{"formula": "Ru at the Σ3 (110) twist grain boundary in bcc Mo", "case": "one solute atom per 0.84 nm²", "xc": "r²SCAN", "remark": "not checked against measurements", "E_seg^FS (substitutional site in bulk Mo → most stable site on either fracture surface, negative = bound) [eV]": -0.61}